Calculated properties

lithium beryllium phosphate in I-4 / DD-RSH-CAM / theoretical band gap: 11.50 eV
LiAc2TaO6 in P21/c / DFT (PBEsol) / volume per atom: 13.2 A^3/atom
TlFe2S3 in P21/m / r2SCAN meta-GGA / E_f: -0.59 eV per atom
Nb3O2 in P4/mmm / r2SCAN meta-GGA / volume per atom: 14.5 A^3/atom
Na4MnH6 in Im-3m / r2SCAN meta-GGA / maximum magnetic moment on an individual atom: 0.83 μB / volume magnetization μ_0M: 0.00 T / energetic preference for ferromagnetism over the lowest-lying alternative ordering: -2 meV per magnetic atom
Ca3Ni3Pt2O12 in C2/m / r2SCAN meta-GGA / volume per atom: 12.8 A^3/atom
Nb5Co9Ga3Ge2 in P-4 / r2SCAN meta-GGA / density: 8.85 g/cc / signed distance to the hull of all other phases (positive above): 67 meV per atom / E_coh per atom: 5.10 eV per atom / DOS(E_F): 0.13 per eV per atom
MnPdF4 in P2/c / r2SCAN+U / net magnetization: 0.50 μB/atom